First-principles data

Be3ZnO4 [No. 38] was studied in HSE06, where its computed direct gap E_g,dir equals 5.532 eV.
WVS4 [No. 187] ((0001) biaxial strain, ε = -1%) was studied in PBE, where its magnetization M equals 0.12 μB per atom.
Within SevenNet-l3i5 (machine-learned potential), Pt2IrAg [C2/m] is found to have a VRH shear modulus G of 47.27 GPa, an E_Hill of 129.8 GPa, a ν_VRH of 0.373, a v_L (polycrystal) of 3.599 km s⁻¹, a S-wave velocity of the polycrystalline material of 1.619 km s⁻¹ and an elastic Debye temperature θ_D of 216.2 K.
K2TaNbO6 [No. 225] was studied in LDA (remark: doubtful: it includes the strain energy of another functional's geometry), where its ΔE (vs. P4mm phase) equals 0.12 meV/atom.